Simulation summary

Within r2SCAN+rVV10, KNa2In3Cl6 (No. 12) is found to have a hole effective mass at 16° from the c axis of 4.4 m₀, a b-axis hole mass mh,b of 8.6 m₀ and an effective hole mass along a direction tilted 16° from the normal to the b–c plane of 9.6 m₀. Tl2PbHfSe4 (No. 15) was studied in r2SCAN+rVV10, where its effective hole mass along a direction tilted 5° from the normal to the b–c plane equals 0.20 m₀, its b-axis hole mass mh,b equals 0.41 m₀ and its hole effective mass at 5° from the c axis equals 0.51 m₀.